DFT results

CaCu2O4 (Pbcm, #57) / r2SCAN / shear modulus G: 49.5 GPa / tensile modulus: 123 GPa / Poisson's coefficient ν: 0.25 / crystallographic density D_x: 4.81 g/cm3 / K: 74.3 GPa / A_U: 1.3
Ca2CeH8 (Immm) / r²SCAN shifted to the HSE06 gap / RI at 589 nm (along a): 3.08 / refractive index n_b at 589 nm: 2.86 / RI at 589 nm (along c): 2.61
Ba2Pd (P63mc, #186) / r²SCAN+rVV10 / atomic volume: 44.9 Å^3/atom
MgSc6S8 (Fm-3m) / r2SCAN / unscreened free-electron (Drude) plasma energy: 4.60 eV / ħω of the lowest plasmon: 2.04 eV / width of the transparency window above the plasmon: 1.21 eV / −Re(ε)/Im(ε) at a wavelength of 633 nm: 0.50 / percentage of solar radiation absorbed by an opaque slab: 53 % / daylight transmission at 10 nm thickness: 92 %
Y2Sc2CBi2 (I4/mmm, #139) / r2SCAN / shortest Sc–C bond length: 2.27 Å / shortest Y–C bond length: 2.51 Å / shortest Sc–Bi bond length: 3.19 Å
CuPdO3 (Cmmm) / HSE06 / calculated band gap: 1.29 eV
NiPd2Pt3 (C2/c, #15) / r2SCAN / mean Bader atomic volume of nickel: 10.6 Å^3 / mean Bader atomic volume of palladium: 14.2 Å^3 / mean Bader atomic volume of platinum: 16.2 Å^3
Cu2HgSiSe4 (I-42m) / r²SCAN shifted to the HSE06 gap / refractive index n (λ → ∞): 3.07 / high-frequency relative permittivity: 9.45 / real part of the complex refractive index at 589 nm: 3.29 / Δn(λ → ∞): 0.048 / optical birefringence at 589 nm: 0.063 / photon energy at which the direct absorption coefficient reaches 1 μm⁻¹: 0.95 eV
Bi2MgHfO6 (P21/c, #14) / r2SCAN / number of electrons in occupied 6s states per Bi atom: 1.8 / bismuth 6s band centre (filled states only, valence band top at zero): -8.10 eV / number of electrons in occupied 6p states per Bi atom: 1.3 / bismuth 6p band centre (filled states only, valence band top at zero): -3.84 eV / number of electrons in occupied 5d states per Hf atom: 1.7 / hafnium 5d band centre (filled states only, valence band top at zero): -3.65 eV
Cu12Mo3O16(SO4)5 (Pm, #6) / r2SCAN / valence band effective density of states N_v at 300 K: 2.3e+20 per cm³ / VB1–VB2 splitting in the spin channel of the VBM: 0.01 eV / absolute VBM↑–VBM↓ separation: 0.05 eV
10H-SiC (P3m1) / r2SCAN / bandgap (r2SCAN, SOC not included): 2.37 eV [experiment: SiC (4H, P63mc): band gap = 3.26 eV (below 5 K)]
CrCo4Al5 (P4/mmm) / r2SCAN / second-order elastic constant C11: 306 GPa / second-order elastic constant C12: 72.2 GPa / second-order elastic constant C13: 107 GPa / second-order elastic constant C33: 187 GPa / second-order elastic constant C44: 147 GPa / second-order elastic constant C66: 130 GPa